DFT results

| formula | case | functional | remark | result |
|---|---|---|---|---|
| clean (010)-oriented NiSi surface (Pnma convention, b shorter than a and c) | I atom (bonded to Si, and to Si of the surface) of intact adsorbed SiH2I2, coverage 0.89 per nm² | r2SCAN+rVV10 | the thin slab distorts; the surface is metastable, as it has a lower form; partly dissociated, with a bond stretched by over 18%; at best metastable, as a reacted form is lower | bonded I–Si distance 2.73 angstrom; I–Si bond length to the surface 2.70 angstrom; perpendicular height above the outermost heavy atom of the adsorbate-free substrate 2.4 angstrom |
| Cl-terminated Si(100)-(2×1) (one Cl per dimer atom) | I atom (in H2ISi; bonded to Si) of reacted SiH2I2 (split into ClH2ISi (with Cl from the slab, with no bond to the surface) and I (on Si)), coverage 0.85 per nm² | r2SCAN+rVV10 | other products may be lower | bonded I–Si distance 2.44 angstrom; perpendicular height above the outermost heavy atom of the adsorbate-free substrate 3.5 angstrom |